{"formula": "a (10-13) grain boundary in Ru with C in hole 1 and C in hole 2 and C in hole 3", "xc": "PET-MAD (a learned potential)", "average segregation energy per defect [eV]": -0.329, "grain-boundary energy γGB [J/m2]": -0.0861, "grain boundary excess volume [Å]": 0.679}
{"formula": "Σ11(113) grain boundary in Cu with O at interstitial site 1 (3-fold supercell)", "xc": "r2SCAN", "average segregation energy per defect [eV]": -0.732, "grain-boundary energy γGB [J/m2]": -0.0123, "grain boundary excess volume [Å]": 0.331, "specific resistance γR [fΩ m²]": 0.3714}